Computed values

SiC [P63mc], interstitial Ni at the C core of the basal 90° Shockley partial, 4H polytype, Burgers vector 1/3⟨1-100⟩, line along ⟨11-20⟩, glide plane (0001), core structure: glide set, with the single-period reconstruction, one defect per 12.3 Å of line; r²SCAN (remark: this method missed its lab check in Si; the clean core has a lower form, which was corrected for); Eb to the dislocation (Eb > 0 attractive), EF − E_VBM = 0.51 eV: 2.27 eV; Eb to the dislocation (Eb > 0 attractive), EF − E_VBM = 2.07 eV: 2.27 eV
InP [F-43m], In-site Ni in the core of the 90° In-core Shockley partial, Burgers vector 1/6⟨112⟩, line along ⟨110⟩, glide plane (111), core structure: glide set, with the double-period reconstruction, one defect per 16.7 Å of line; HSE06 on r²SCAN geometries (remark: the same calculation in r2SCAN missed its lab check in Si; includes the potential of a charged line, which depends on the cell); Eb to the dislocation (Eb > 0 attractive), EF − E_VBM = 0.82 eV: 0.88 eV; Eb to the dislocation (Eb > 0 attractive), EF − E_VBM = 1.35 eV: 0.18 eV
Si [Fd-3m], Si-site Au at a full 60° dislocation, Burgers vector 1/2⟨110⟩, line along ⟨110⟩, glide plane (111), core structure: glide set, with a 5/7 ring and its core atoms paired along the line, one defect per 15.4 Å of line; HSE06 on r²SCAN geometries (remark: the same calculation in r2SCAN missed its lab check); Eb to the dislocation (q = 0, Eb > 0 attractive): 1.74 eV; Eb to the dislocation (q = +1, Eb > 0 attractive): 2.03 eV; Eb to the dislocation (q = -1, Eb > 0 attractive): 1.51 eV
GaAs [F-43m], C on Ga's site at the Ga core of the perfect 60° dislocation, Burgers vector 1/2⟨110⟩, line along ⟨110⟩, glide plane (111), core structure: glide set, with a 5/7 ring and a single period, one defect per 16.0 Å of line; r²SCAN (remark: this method missed its lab check in Si); defect–dislocation binding energy at midgap EF, q = 0 at the core and q = +1 in the bulk, positive for attraction: 1.91 eV; Eb to the dislocation (q = 0, Eb > 0 attractive): 2.28 eV; Eb to the dislocation (q = -1, Eb > 0 attractive): 2.72 eV
AlN [P63mc], C_N at a c-type screw threading dislocation, Burgers vector [0001], line along [0001], lowest core structure found, one defect per 10.0 Å of line; r²SCAN (remark: this method missed its lab check in Si); Eb to the dislocation (Eb > 0 attractive), EF − E_VBM = 1.18 eV: 3.87 eV; Eb to the dislocation (Eb > 0 attractive), EF − E_VBM = 3.33 eV: 1.54 eV
GaP [F-43m], Ni on Ga's site at the P core of the 30° Shockley partial, Burgers vector 1/6⟨112⟩, line along ⟨110⟩, glide plane (111), core structure: glide set, with its core atoms paired along the line, one defect per 15.4 Å of line; r²SCAN (remark: this method missed its lab check in Si; includes the potential of a charged line, which depends on the cell); Eb to the dislocation (q = -1, Eb > 0 attractive): 0.79 eV; Eb to the dislocation (q = -2, Eb > 0 attractive): 1.06 eV